PdPt3V2 (space group Pmm2) / r²SCAN / computed band gap: 0.00 eV
Zn5S4Te (space group P3m1), -2% uniaxial strain along [1-100] / HSE12s / computed band gap: 0.99 eV
TiCdTeO6 (space group P312) / GGA-PBEsol / computed band gap: 1.96 eV
PtLi2Rb2O4 (space group C2/m) / HISS / computed band gap: 3.76 eV
Lu2Ba2O5 (space group P4/mmm), at 4 GPa / DSH+SOC / computed band gap: 4.75 eV
NaRhSe2 (space group P-3m1) / LDA / computed band gap: 0.45 eV
AgSrBa2 (space group P4mm), on the lattice of Ba2SrZn / vdW-DF3-opt2 / computed band gap: 0.00 eV
BiAuSr2O6 (space group C2/m), +1.6% biaxial strain in the (010) plane, other dimensions held / HISS / computed band gap: 3.52 eV